First-principles data

AlBN2 (space group P-4m2) (+2% biaxial strain in the (110) plane) was studied in PBEsol, where its strain normal to the (110) plane equals -1.944 %. Within rSCAN, Ni (space group Cmcm) (remark: doubtful: it includes the strain energy of another functional's geometry) is found to have an energy relative to the fcc structure of 226.9 meV/atom. Within SevenNet-0 (machine-learned potential), Pb2ZrSnO6 (space group Cm) (remark: without LO-TO splitting) is found to have a highest zone-center phonon of 734 cm-1. Within PBEsol, NiAuSn8 (space group C222) (-2.25% uniaxial strain along [010]) is found to have a lattice constant a of 6.451 Å, a lattice constant b of 11.17 Å, a lattice constant c of 6.450 Å, a density of 8.613 g/cm³, a mean distance to the nearest neighbour of 2.708 Å and a shortest distance from Ni to its first shell of neighbours of 2.686 Å. La2TiCrCo15 (space group R3m) was studied in PBE, where its lattice constant a equals 8.435 Å and its lattice constant c equals 12.29 Å. Within SevenNet-l3i5 (machine-learned potential), CoPtPdZn (space group Pmm2) (-2% (100) biaxial strain) is found to have a volume of 14.0 Å³/atom. Within WC, NaVO2S (space group P4/mmm) (same cell size and shape as NaTaO2S) is found to have a magnetic moment of 0.00 μB/atom. Within PET-MAD-S 1.6 (machine-learned potential), ZrSi3Ge4 (space group P3m1) (remark: without LO-TO splitting) is found to have a highest zone-center phonon of 475 cm-1.